DFT results

Compound & Space group & Case & Theory & Remark & Result \\
\hline
TaW$_2$GeSi$_5$ & #8 & - & PBEsol & - & electronic DOS in a window of about ±0.2 eV centered on the Fermi energy 0.257 states/eV per atom \\
Ga$_5$NP$_4$ & #160 & - & LAK & doubtful: it includes the strain energy of another functional's geometry & formation energy from the elements -0.44 eV atom⁻¹ \\
rutile VO$_2$ & #136 & -3.6% strain along [001], no Poisson relaxation & MACE-MPA-0 (machine-learned potential) & - & strain energy 14.83 meV per atom; uniaxial tensile stress (negative in compression) -12.83 GPa \\
ThAl2 & P6/mmm & +1.2% uniaxial strain along [0001] & MACE-MPA-0 (machine-learned potential) & without LO-TO splitting & top zone-centre optical mode 385 cm⁻¹ \\
MgZn3O4 & Amm2 & -1.2% uniaxial strain along [010] & PET-MAD-S 1.6+D3(BJ) (machine-learned potential) & - & cell volume per atom 11.6 Å^3/atom \\
Sn$_2$Cu$_3$Ag$_3$ & #25 & - & LDA & without LO-TO splitting & top zone-centre optical mode 196 cm⁻¹ \\
TiPbSr$_2$O$_6$ & #225 & - & r2SCAN & - & formation energy from the elements -2.66 eV atom⁻¹ \\
AlInCu$_2$O$_4$ & #12 & uniaxial [100] strain of -0.5% & PBEsol & doubtful & directionally averaged hole effective mass (harmonic mean) 2.981 m_0; uniaxial tensile stress (negative in compression) -1.780 GPa \\
NbCrC$_2$ & #123 & - & PBEsol & - & electronic DOS in a window of about ±0.2 eV centered on the Fermi energy 0.639 states/eV per atom; Fermi-surface average of v$_F$ 3.193 10⁵ m/s; spin polarisation of the electronic states near the Fermi level 39.71 %; G$_{VRH}$ 180.0 GPa; Young's modulus (Voigt–Reuss–Hill average) 443.6 GPa; stiffness matrix element C11 520.2 GPa \\
TaFe$_2$RbO$_6$ & #44 & - & r2SCAN & - & magnetization M 0.00 Bohr magnetons per atom \\
HgSiNP & #156 & - & HSE06 & - & calculated band-gap energy 0.77 eV \\
AuFeSe2 & Amm2 & - & PBEsol & - & cell volume per atom 21.6 Å^3/atom \\